DFT results

Crystal & Symmetry & Functional & Result \\
\hline
η-Hf3N2 & R-3m & time-dependent r²SCAN & main peak of electron energy loss by TDDFT 20.9 eV \\
Bi$_2$Sr & P2$_1$/m & r²SCAN+rVV10 & volume 33.8 Å³ per atom \\
RhNi$_3$Y$_2$ & R$\bar{3}$m & r2SCAN & formation energy -0.49 eV per atom \\
Th$_2$Se$_3$ & R$\bar{3}$m & r²SCAN+rVV10 & plasma frequency along a 3.32 eV; plasma frequency along b 3.32 eV; plasma frequency along c 0.54 eV; highest plasma frequency of any direction 3.32 eV \\